Simulation summary

With DFT-PBE, we obtain for HgZn7Se4S4 in Pm (ε_biax = +2% in the (001) plane, all other strains zero) a mean electron mass of 0.10 electron masses.
Calculations on ordered Ge0.1Si0.9 in R3m with DFT-PBE (remark: doubtful: the k-points may have missed a band edge, or a crossing of bands) yield a mean electron mass of 0.28 electron masses.
Calculations on Sn2ZrTiO6 (tin zirconium titanium oxide) in R3m with SCAN (remark: doubtful) yield a mean electron mass of 1.49 electron masses.
With DFT-PBEsol, we obtain for a freestanding sheet of InCr3O4Cl4 (ε_biax = -1.5% in plane) a mean electron mass of 1.08 electron masses.
With PW91, we obtain for Mg2ZrSiO6 in Pmm2 a mean electron mass of 0.41 electron masses.
Calculations on ordered In0.5Al0.5N in Cm with DFT-PBE yield a mean electron mass of 0.16 electron masses.
With DFT-PBEsol, we obtain for CaZrO3 (calcium zirconium oxide) in P4mm a mean electron mass of 0.65 electron masses.
Calculations on ordered Si0.5Ge2.5N4 in I-4 (+1.5% equibiaxial strain in (001)) with LAK yield a mean electron mass of 0.26 electron masses.
With PBE+SOC, we obtain for TiAsCl in P3m1 (remark: doubtful) a mean electron mass of 3.24 electron masses.
Calculations on ordered Cd0.875Zn0.125S in P3m1 (ε_biax = +1.6% in the (11-20) plane, all other strains zero) with DFT (LDA) yield a mean electron mass of 0.10 electron masses.
Calculations on AlN in P63/mmc with rev-vdW-DF2 yield a mean electron mass of 0.30 electron masses.
Calculations on AlIn2N3 in Cmcm with rev-vdW-DF2 yield a mean electron mass of 0.10 electron masses.
With DFT-PBEsol, we obtain for Sr2ZnWO6 in P21/c (-1.5% uniaxial strain along [010]) (remark: doubtful) a mean electron mass of 1.91 electron masses.
With DFT-PBEsol, we obtain for GaAlN2 in P3m1 (+1% biaxial strain in the (0001) plane) a mean electron mass of 0.23 electron masses.
Calculations on BaNCTeCl in P21/m with DFT-PBE yield a mean electron mass of 1.64 electron masses.
With DFT-PBEsol, we obtain for Sc4In3GaN8 (scandium indium gallium nitride) in Pm (remark: doubtful) a mean electron mass of 0.24 electron masses.
With revPBE+D3(BJ), we obtain for InAlO3 in Cm a mean electron mass of 0.27 electron masses.
With WC, we obtain for YSc2InN4 in Pmm2 (+2% biaxial strain in the (001) plane, other dimensions held) a mean electron mass of 0.25 electron masses.
With rev-vdW-DF2, we obtain for PbSnSSe in Pm a mean electron mass of 0.18 electron masses.
Calculations on fresnoite (Ba2TiSi2O8) (ε_biax = +4.5% in the (001) plane, all other strains zero) with DFT-r2SCAN (remark: doubtful) yield a mean electron mass of 3.40 electron masses.
With DFT-r2SCAN, we obtain for ZrGeSi2O8 in C2/m (under 2 GPa) a mean electron mass of 1.11 electron masses.
With DFT-PBE, we obtain for Sr2SiCO6 in R32 a mean electron mass of 0.67 electron masses.
With DFT-PBEsol, we obtain for LaHfNO2 in Pmma a mean electron mass of 0.51 electron masses.
Calculations on a freestanding sheet of TlF (thallium fluoride) with DFT-PBEsol yield a mean electron mass of 0.35 electron masses.
Calculations on Cd5S2Se2Te in I-4m2 (under uniaxial strain of -1.5% in the [001] direction) with DFT-PBEsol yield a mean electron mass of 0.06 electron masses.
Calculations on ordered Sn0.25Si0.75O2 in P3 with TPSS yield a mean electron mass of 0.76 electron masses.
Calculations on SrCdBiF (strontium cadmium bismuth fluoride) in P4/nmm (cell parameters taken from SrCdSbF) with DFT-PBEsol yield a mean electron mass of 0.09 electron masses.
Calculations on Ga2AlSbAs2 in Cm with MS2 yield a mean electron mass of 0.07 electron masses.
With AM05, we obtain for In4Ga3AlN8 (indium gallium aluminum nitride) in Pm (+4.5% shear, axes [001] and [010]) a mean electron mass of 0.08 electron masses.
Calculations on HfZrSi2O8 in I-4 (+2% [001] uniaxial strain, lateral dimensions fixed) with DFT-PBE yield a mean electron mass of 6.79 electron masses.
Calculations on ScPO4 in I-4 (+0.8% equibiaxial strain in (001)) with DFT-PBEsol (remark: doubtful) yield a mean electron mass of 6.57 electron masses.
With DFT-PBE, we obtain for CO2 in C2/c a mean electron mass of 1.09 electron masses.